| formula | symmetry | case | theory | remark | result |
|---|---|---|---|---|---|
| SiC | F-43m | Ga on Si's site at the intrinsic stacking fault on (111), charge -1 | PBEsol on rescaled r2SCAN geometries (VASP) | not checked against measurements; uncertain by about 0.01 eV from the potential step across the fault | dopant segregation energy at the site closest to the fault plane, taken from the side of the polar fault with the lower dopant energy, negative values meaning segregation is favored 0.082 eV; dopant segregation energy at the most favorable site near the fault, taken from the side of the polar fault with the lower dopant energy, negative values meaning segregation is favored -0.028 eV |
| hexagonal GaN | P6₃mc | Cd on Ga's site at the prismatic stacking fault on (11-20), with a shift of 1/2[1-101], charge -1 | HSE06 on r2SCAN geometries | not checked against measurements | segregation energy at the site closest to the fault plane (negative = bound) -0.284 eV |
| cubic Ir | Fm-3m | Ca on Ir's site at the coherent twin boundary on (111) | RPBE on r2SCAN geometries | not checked against measurements; the reference site may not be converged | segregation energy at the site closest to the fault plane (negative = bound) -0.141 eV; minimum segregation energy among sites near the fault, negative if attractive -0.138 eV |
| ZnSe | F-43m | Al on Zn's site at the coherent twin boundary on (111), a rotation twin, charge +1 | HSE06 on r2SCAN geometries | not checked against measurements | dopant segregation energy at the site closest to the fault plane, taken from the side of the polar fault with the lower dopant energy, negative values meaning segregation is favored 0.008 eV; dopant segregation energy at the most favorable site near the fault, taken from the side of the polar fault with the lower dopant energy, negative values meaning segregation is favored -0.009 eV |
| cubic Nb | Im-3m | Cd on Nb's site at the top of the slip by 1/2[1-11] on (110) | DFT (r2SCAN) | not checked against measurements | segregation energy at the site closest to the fault plane (negative = bound) 0.081 eV; change in fault energy per 1% of sites, estimated for a dilute random solid solution 14.1 mJ/m² |
| InAs | F-43m | Sn on In's site at the intrinsic stacking fault on (111), charge +1 | PBEsol on rescaled r2SCAN geometries (VASP) | not checked against measurements; uncertain by about 0.005 eV from the potential step across the fault | dopant segregation energy at the site closest to the fault plane, taken from the side of the polar fault with the lower dopant energy, negative values meaning segregation is favored 0.015 eV; dopant segregation energy at the most favorable site near the fault, taken from the side of the polar fault with the lower dopant energy, negative values meaning segregation is favored 0.002 eV |
| hexagonal TaSi₂ | P6₂22 | Co on Ta's site at the stacking fault on (0001), with a shift of 1/6[2-1-10] | PBEsol on r2SCAN geometries | not checked against measurements; the guest's magnetic state differs between sites; this method finds another magnetic state | segregation energy at the site closest to the fault plane (negative = bound) 0.477 eV; minimum segregation energy among sites near the fault, negative if attractive -0.197 eV |
| cubic InP | F-43m | Te on P's site at the coherent twin boundary on (111), a rotation twin, charge +1 | HSE06 on r2SCAN geometries (VASP) | not checked against measurements; uncertain by about 0.005 eV from the potential step across the fault | dopant segregation energy at the site closest to the fault plane, taken from the side of the polar fault with the lower dopant energy, negative values meaning segregation is favored -0.004 eV |
| hexagonal Ru | P6₃/mmc | interstitial B at the coherent twin boundary on (10-11) | PBEsol on r2SCAN geometries | not checked against measurements | segregation energy for the most stable site in the planar fault, with negative values meaning binding -0.503 eV |
| cubic Al | Fm-3m | Os on Al's site at the intrinsic stacking fault on (111) | PBEsol on rescaled r2SCAN geometries (VASP) | not checked against measurements; the reference site may not be converged | segregation energy at the site closest to the fault plane (negative = bound) 0.109 eV; minimum segregation energy among sites near the fault, negative if attractive -0.095 eV |
| hexagonal Zr | P6₃/mmc | As on Zr's site at the I2 stacking fault on (0001) | DFT (r2SCAN) | not checked against measurements | segregation energy at the site closest to the fault plane (negative = bound) -0.492 eV |
| Ge in place of one Si atom in the top plane of the Co/Si-terminated CoSi(100) surface | - | - | r2SCAN+rVV10 on rescaled rev-vdW-DF2 geometries | the same calculation in rev-vdW-DF2 missed its lab check on pure metals; the slab may have a lower magnetic state | ΔE_seg (this site minus the equivalent site at 4.4 Å depth) -0.76 eV |